Computed values

Task: estimate the DFT-PBEsol result for CaZn2As2 in P-3m1.
Answer: bulk modulus B 64 GPa

Task: estimate the DFT-PBEsol result for delafossite copper scandium oxide in R-3m.
Answer: bulk modulus B 148 GPa

Task: estimate the PET-OMAD-S (machine-learned potential) result for GaAl2PAs2 in I-4m2.
Answer: bulk modulus B 71 GPa

Q: What does DFT-PBEsol give for HgMgSe2 in R3m?
A: The bulk modulus B is 49 GPa.

Q: What does DFT-PBEsol give for AlBN2 in P-4m2?
A: The bulk modulus B is 269 GPa.

Experimentally, Pb (Fm-3m) at ambient pressure has a bulk modulus of 44 GPa (approximate value).
Q: What does PET-OMAD-S (machine-learned potential) give for Pb in Fm-3m (at 2 GPa)?
A: The bulk modulus B is 49 GPa.

Q: What does DFT-PBEsol give for cubic perovskite ScRh3B?
A: The bulk modulus B is 219 GPa.

Q: What does PET-OMat-S (machine-learned potential) give for TiTaCu2 in Pmmm?
A: The bulk modulus B is 140 GPa.